Calculations on Tm3Li2PS4 [No. 166] with Boltzmann equation in r2SCAN yield a mean width of the phonons, as a share of their frequency, in r2SCAN at 300 K of 8.3 %. Calculations on LiB2O3F [R3] (temperature: 300) with Boltzmann equation in r2SCAN yield a mean width of the phonons, as a share of their frequency, in r2SCAN at 300 K of 10.2 %. Calculations on Zn2Li3SbO6 [No. 12] (temperature: 300) with Boltzmann equation in r2SCAN yield a mean width of the phonons, as a share of their frequency, in r2SCAN at 300 K of 13.1 %. With r2SCAN meta-GGA, we obtain for PtCeBa2O6 [No. 225] a mean width of the phonons, as a share of their frequency, in r2SCAN at 300 K of 1.9 %, a lattice thermal conductivity in its best direction at 300 K by the Boltzmann equation in r2SCAN of 5.74 W/(m K), a free path beyond which half of the heat is carried at 300 K by the Boltzmann equation in r2SCAN of 9.2 nm, a mean lattice thermal conductivity with one isotope of each element at 300 K by the Boltzmann equation in r2SCAN of 5.78 W/(m K) and a share of the heat-carrying phonons' scattering that is by four-phonon collisions at 300 K by the Boltzmann equation in r2SCAN of 17 %.